Computed values

Crystal & Space group & Method & Remark & Highest zone-center phonon [cm⁻¹] \\
\hline
intermetallic Sr2CaAl3 & P4/mmm, tetragonal & SevenNet-0 (machine-learned potential) & without LO-TO splitting & 211 \\
barium platinum tungsten oxide BaPtWO6 & P312, trigonal & DFT-PBEsol & without LO-TO splitting & 743 \\